DFT results

ωB97X-D3(BJ) predicts that the oxidative addition (OA) saddle point of the gas-phase reaction RuCl2(CO)2 + HI → RuHCl2I(CO)2 (singlet path, step 1 of 2) has a scissile I–H bond distance of 1.64 angstrom, an iodine-hydrogen bond order from Mayer analysis for the bond that the reaction breaks of 0.84, a r(Ru–I) for the bond made in the reaction of 2.78 angstrom, a Mayer bond order of the new Ru–I bond made by the reaction of 0.57, a r(Ru–H) for the bond made in the reaction of 2.25 angstrom and a Mayer bond order of the new Ru–H bond made by the reaction of 0.12.

finite-field PBEsol gives those unreacted O-H bonds that were held in place (2 per cell) around the step O-H* + O-Ru(EtCp)* → (O)2Ru* + EtCpH (earlier: Ru(EtCp)(dmpd) binds at O-H and loses dmpd as Hdmpd; dmpd = 2,4-dimethylpentadienyl) on SiO2 (amorphous, surface OH: 4.1 nm⁻²) (1.5 nm² cell) (remark: not checked against measurements; one small patch, and a learned potential made the glass; each bond is taken as a local mode) a total stretching-mode intensity I_IR before the reaction step (surface-normal field) of 45 km/mol.

r2SCAN+rVV10//rev-vdW-DF2 predicts that adsorbed (CH3)3CNH2 on Ru(0001) with preadsorbed CO at 7.9 per nm² (1.02 nm² cell) (remark: the same calculation in rev-vdW-DF2 missed its lab check on clean surfaces) has an E_ad (negative = bound) of -2.16 eV and a weakening of adsorption relative to the clean surface (positive if weaker) of -0.51 eV.

ωB97X-D3(BJ) predicts that the addition reaction RuO4 + H2S → RuO3(OH)(SH) in the gas phase has a net charge on the Ru atom in reactant 1 by Hirshfeld partitioning of 1.07 e, a reacting H-S bond distance in reactant 2 of 1.34 angstrom and a MBO of the reacting H–S bond in reactant 2 of 0.99.

DFT (r2SCAN) predicts that wurtzite-structure CdS (P6₃mc) with an I concentration of 1.2×10²¹ cm⁻³, i.e. 6.25% of the S replaced (periodic array of neutral dopants, at the undoped r2SCAN+rVV10 lattice, no spin-orbit coupling) (remark: not checked against measurements) has a ratio of free-electron concentration to dopant concentration of 1.

RPBE//rev-vdW-DF2 predicts that the reaction TiCpCl2* → TiCpCl* + Cl* on Si/Ti-terminated C54-TiSi2(131) (axes a < b < c) (remark: this method puts whole depositions too far uphill) has an energy change of the surface reaction, each species adsorbed on its own of -0.25 eV.

ωB97M-V//ωB97X-D3(BJ) gives the gas-phase dissociative ionization e⁻ + Se(OH)(OtBu) → Se(OtBu) + OH⁺ + 2 e⁻ (remark: not checked against measurements) a thermochemical onset at 0 K of 15.81 eV.

HSE06 on r2SCAN geometries gives an In atom (bonded to 5 O; to 6 O without the defect; 3.23 Å from the defect) at interstitial H (charge +1; as a hydroxyl; nearest metals In at 2.6 Å, In at 2.7 Å, In at 2.8 Å, Zn at 3.0 Å and In at 3.1 Å) in amorphous indium-zinc oxide (1:1 In:Zn) (remark: such values missed their lab check, which had only other elements; a learned potential made the glass) a C_Q(¹¹⁵In) of -389 MHz.

PBEsol ΔSCF on r2SCAN+rVV10 geometries gives a C atom (bonded to 3 H and C; one of 2 alike) of intact adsorbed acetylacetone (enol) on bare h-La2O3(0001) (coverage 0.83 per nm²) (remark: not checked against measurements; at best metastable, as a reacted form is lower; a little less sure, as it converged slowly) a core-level C 1s binding-energy shift relative to C bonded to 3 H and C in gaseous Hacac, a mean over 2 such atoms of -1.60 eV.

HSE06 on r2SCAN geometries predicts that an O atom (bonded to 2 Ga; to 2 Ga and 1 Zn without the defect; 3.23 Å from the defect) at an O vacancy (charge +2; the missing O was bonded to 2 Ga and 1 Zn; nearest metals Zn at 2.0 Å, Ga at 2.2 Å, Ga at 2.9 Å, Zn at 3.3 Å and Ga at 3.5 Å) in amorphous Ga-Zn oxide (Ga:Zn = 1:1) (remark: such values missed their lab check; a learned potential made the glass; the sign means little, as η is near 1) has a ¹⁷O C_Q of 4.37 MHz.

hybrid DFT (HSE06) gives Ag incorporated on the Y sublattice in monoclinic YAl3N4 in No. 8 (an ordered alloy) (remark: less sure for a partly filled d or f shell; the host's gap may be too narrow) an ε(0/2+) − E_v of 1.03 eV, an E_c − ε(0/2+) of 2.70 eV, an ε(-/0) − E_v of 1.41 eV, an E_c − ε(-/0) of 2.32 eV, an ε(2-/-) − E_v of 2.11 eV and an E_c − ε(2-/-) of 1.62 eV.

PBE0-D3(BJ)//ωB97X-D3(BJ) gives the gas-phase dissociative electron attachment e⁻ + Ru(acac)2(cod) → Ru(acac)(cod) + acac⁻ (acac: acetylacetonato, cod: 1,5-cyclooctadiene) (remark: not checked against measurements) a thermochemical onset at 0 K of 0.06 eV.

DFT (r2SCAN) predicts that an O atom (bonded to 3 In and 1 Zn; 3.43 Å from the defect) at an O vacancy with one H 4.6 Å away (charge +1; as H on metal; the missing O was bonded to 1 In and 3 Zn; the metals nearest to the vacant site are Zn at 1.9 Å, Zn at 2.3 Å, In at 2.6 Å, Zn at 2.9 Å and Ga at 3.2 Å) in melt-quenched amorphous InGaZnO4 (quench rate 270 K/ps) (remark: not checked against measurements; a learned potential made the glass; includes a lasting rearrangement of the glass; without the cell's charged background, about 0.2 eV higher per unit of positive charge; with the core hole its sign may differ) has an O 1s binding energy shift in the initial-state approximation, relative to the O mean in the pristine film of 0.24 eV and an O 1s binding energy shift in the initial-state approximation, relative to the same atom without the defect of 0.18 eV.

r2SCAN ΔSCF on r2SCAN+rVV10 geometries predicts that a C atom (in C10H14IrO4; bonded to H and 2 C; one of 2 alike) of the adsorbed product of the step O-H* + Ir(acac)3 → O-Ir(acac)2* + Hacac on hydroxylated (-111) surface of monoclinic HfO2 with 2.3 terminal and 2.3 bridging OH groups per nm² (coverage 0.76 per nm²) (remark: its lab check passed, but had no case like this; the product may have lower forms) has a C 1s BE (vs. E_vac of the adsorbate-free surface, one-point calibration to experiment) of 289.35 eV.

r2SCAN molecular dynamics predicts that the recoil ejection of ZrF from the surface of initially bare monoclinic ZrO2(-111), then modified (O replaced by 2 F: 6.8 per nm²) (kick along the outward normal to the group ZrF as a whole with ligands that it shared with its neighbours, which has 4 Zr-O, 3 Zr-F and 1 F-Zr bonds to the surface and whose Zr lies 2.95 Å below the highest atom, 1.33 nm² cell at 0 K, one trajectory after a recoil of 14.21 eV, the departing fragment being the kicked atoms with any ligands that hung on them, less any that have broken away) (remark: may be off, as the trajectory didn't conserve energy well) has a peak restoring force F_max on the ejecting fragment of 6.06 eV/Å and a vertical rise of the escaping fragment at the force maximum of 0.59 angstrom.

HISS gives F incorporated on the C sublattice in 3C-silicon carbide (net spin 1 μB at charge +2 and 0 μB at charge +1) (remark: other motions may carry the capture; one vibration describes it poorly; such barriers missed their lab check, and real ones can be far lower) a non-radiative electron-capture barrier by Marcus theory, starting from charge state +2 of 0.03 eV.

RPBE gives a single Fe adatom at an A step (with a square microfacet) of Pd(111) (remark: the adatom is metastable, as it's lower once it enters or rearranges the surface; the slab's magnetism may be an artefact) a relative energy of the lower-edge step site (terrace = 0) of -0.865 eV.

DFT (r2SCAN) gives an H atom (of a hydroxyl; nearest O at 0.984 and 1.72 Å; its O has Ga at 1.94 Å (which has 4 O), In at 2.13 Å (6 O)) at interstitial H (charge -1; as a hydroxyl; nearest metals Ga at 2.5 Å, In at 2.6 Å, Ga at 2.8 Å, In at 2.9 Å and Ga at 2.9 Å) in amorphous indium-gallium oxide (1:2 In:Ga) (remark: such values missed their lab check, which had only other elements; a learned potential made the glass; metals trap two of the electrons, and in HSE06 such forms are almost never as stable as charge +1; includes a lasting rearrangement of the glass) a C_Q(²H) of 0.230 MHz and an EFG asymmetry parameter η of 0.10.

DD-PBE0 on HSE06 geometries predicts that Mn on Hf's site in HfZrO4 in Pc (polar orthorhombic phase, Hf and Zr in alternate (001) planes, charge 0, spin 3/2, about C1 symmetry, nucleus: O with 1 Mn at 1.85 Å and 2 Zr at 2.06 to 2.23 Å, 1.85 Å from the atom with the most spin) has an isotropic hyperfine interaction with the oxygen-17 nucleus of -1.02 MHz, a ¹⁷O anisotropic HFCC A_aniso (A∥ = A_iso + 2A_aniso) of 4.80 MHz, a ¹⁷O quadrupolar coupling constant C_Q of -5.28 MHz and a Voronoi spin population of the atom of 0.001 electrons.

LAK on r2SCAN geometries predicts that a Ga atom (bonded to 4 O; 2.92 Å from the defect) at interstitial H (charge -1; as a hydroxyl; nearest metals Zn at 2.3 Å, Zn at 2.3 Å, Zn at 2.4 Å, Zn at 2.6 Å and Zn at 2.9 Å) in amorphous gallium-zinc oxide (1:5 Ga:Zn) (remark: such values missed their lab check; a learned potential made the glass; it may ionize in a larger cell; metals trap two of the electrons, and in HSE06 such forms are almost never as stable as charge +1; includes a lasting rearrangement of the glass) has a nuclear quadrupole coupling constant C_Q of ⁷¹Ga of 13.5 MHz.

B2GP-PLYP-D3(BJ)//ωB97X-D3(BJ) predicts that the gas-phase ion-pair formation e⁻ + As(SMe)3 → As(SMe)2⁺ + SMe⁻ + e⁻ (remark: not checked against measurements) has a thermochemical onset at 0 K of 7.46 eV.

DFT (PBEsol) predicts that the band of the antisymmetric C-H stretch of CH3 bonded to N (4 modes per cell) at the reacting site after the step SiMe3* → SiMe2* + Me* (earlier: SiMe3(NMe2) dissociates at its bond to NMe2) on bare Al(111) (1.1 nm² cell) (remark: such values missed their lab check in r2SCAN+rVV10; the product may have lower forms) has an intensity-weighted band centre (harmonic) of 2972 1/cm.

DFT (r2SCAN) gives cleavage fracture on a (111) plane decorated with Bi_Cu substitutional defects in cubic copper in No. 225 (18.09 Bi per nm² or 1 per primitive cell of the plane, neutral cell, cut between atomic planes 2.06 Å apart) (remark: the guests by themselves already part the crystal) a normal traction T_n at rigid opening δ = 0.25 Å of 4.22 GPa, a normal traction T_n at rigid opening δ = 0.45 Å of 5.19 GPa, a normal traction T_n at rigid opening δ = 0.58 Å of 5.35 GPa, a normal traction T_n at rigid opening δ = 0.65 Å of 5.30 GPa, a normal traction T_n at rigid opening δ = 0.9 Å of 4.77 GPa and a normal traction T_n at rigid opening δ = 1.4 Å of 3.52 GPa.

PBEsol on HSE06 geometries predicts that a vacant B site in hexagonal boron nitride (at the measured lattice, charge 0, spin 1/2, about C2v symmetry, nucleus: B with 3 N at 1.44 to 1.45 Å, 3.72 Å from the atom with the most spin, mean of 2 alike) (remark: may be spin-contaminated) has an a_iso(¹¹B) of 7.56 MHz, an axial part b of the boron-11 hyperfine tensor (where A∥ = a + 2b) of 1.37 MHz, an e²qQ/h for ¹¹B of 3.41 MHz and a Voronoi spin population of the atom of 0.007 electrons.